[ωB97M-V//ωB97X-D3(BJ)] loss of O⁻ from gaseous ZrOBr2⁻ to give ZrBr2 (remark: not checked against measurements): dissociation energy at 0 K = 8.22 eV
[ωB97M-V//ωB97X-D3(BJ)] gas-phase dissociation CH2=CMeCOOMe⁻ → CH3C(CH2)C(O)OCH2⁻ + H, parent molecule: methyl methacrylate (remark: not checked against measurements; the ion is at best metastable): dissociation energy at 0 K = 3.44 eV
[ωB97M-V//ωB97X-D3(BJ)] gas-phase dissociation GeMe(NMe2)⁻ → Ge(NMe2) + CH3⁻ (remark: not checked against measurements): dissociation energy at 0 K = 2.71 eV
[ωB97M-V//ωB97X-D3(BJ)] the gas-phase dissociation TiCpCl2⁻ → TiCpCl + Cl⁻ (remark: not checked against measurements): dissociation energy at 0 K = 2.34 eV